DFT results

When F⁻ formation from gaseous RhFCl by electron-induced ion-pair dissociation, leaving RhCl⁺ is calculated with CCSD(T)//ωB97X-D3(BJ) (remark: not checked against measurements), the thermochemical threshold at 0 K is 9.66 eV. When the dissociative attachment process e + As(O)H₂ → O + AsH₂⁻ in the gas phase is calculated with r2SCAN-D4//ωB97X-D3(BJ) (remark: not checked against measurements), the thermochemical threshold at 0 K is 2.32 eV. When the gas-phase dissociative ionization e⁻ + SeH(NEtMe) → SeH⁺ + NEtMe + 2 e⁻ is calculated with B2GP-PLYP-D3(BJ)//ωB97X-D3(BJ) (remark: not checked against measurements), the thermochemical threshold at 0 K is 11.70 eV. We ran ωB97M-V//ωB97X-D3(BJ) on the gas-phase dissociative electron attachment e⁻ + GaH(NMe2)2 → Ga(NMe2)2 + H⁻ (remark: not checked against measurements) and found that its thermochemical threshold at 0 K is 2.74 eV. When the gas-phase dissociative ionization e⁻ + Ru(EtCp)Et(CO) → Ru(EtCp)Et⁺ + CO + 2 e⁻ is calculated with ωB97M-V//ωB97X-D3(BJ) (remark: not checked against measurements), the thermochemical threshold at 0 K is 8.42 eV. When the process e⁻ + Zr(SiCl₃)Cl₃ → ZrCl₃ + SiCl₃⁻ (dissociative attachment, gas phase) is calculated with PBE0-D3(BJ)//ωB97X-D3(BJ) (remark: not checked against measurements), the thermochemical threshold at 0 K is -0.37 eV. When the gas-phase dissociative ionization e⁻ + tBuNHNH2 → CH3C(CH2)(CH3)NHNH2 + H⁺ + 2 e⁻ (parent molecule: tert-butylhydrazine) is calculated with CCSD(T)//ωB97X-D3(BJ), the thermochemical threshold at 0 K is 17.91 eV. When dissociative ionization of gaseous CHF=CF to C₂F₂⁺ + H + 2e⁻ by electron impact (parent molecule: 1,2-difluorovinyl radical) is calculated with ωB97M-V//ωB97X-D3(BJ) (remark: not checked against measurements), the thermochemical threshold at 0 K is 13.54 eV.